DFT results

Formula; Symmetry; System; Method; Result
BaNaBiTe3; P2_1/m; -; PET-MAD-S 1.6 (machine-learned potential); minimum optical phonon frequency ω_min at the Γ point (imaginary modes negative) 35.03 1/cm
NbFe2Co8; C2/m; -; BEEF-vdW; net magnetic moment μ 1.32 Bohr magnetons per atom
Fe2Pt3Ni2; Cm; -2% biaxial strain in the (010) plane; PET-OMat-S (machine-learned potential); volume 12.7 Å3/atom
Ni5Ag2Sb; I4/mmm; -; PBEsol; "average DOS within approximately ±0.2 eV of the Fermi level 0.722 states/eV per atom; arithmetic mean of the Voigt and Reuss shear moduli 60.33 GPa; polycrystalline Young's modulus (Hill) 162.4 GPa; second-order elastic constant C11 243.5 GPa; second-order elastic constant C12 122.7 GPa; second-order elastic constant C13 160.0 GPa"
InTe2; P6_3/mmc; -; LDA; calculated energy band gap 0.00 eV
HfZrSeTe5; Pm; -; r2SCAN+D3(BJ); average DOS within approximately ±0.2 eV of the Fermi level 0.229 states/eV per atom
PdNi2; P-3m1; +1.5% biaxial strain in the (0001) plane, other dimensions held; PBEsol; "nearest-neighbor distance averaged over all atoms 2.491 Å; minimum first-shell coordination distance d_min of Ni 2.426 Å; maximum first-shell bond length around nickel 2.637 Å"
Ti2Ni3; Cmcm; +1% uniaxial strain along [100]; SG4; volume 12.5 Å3/atom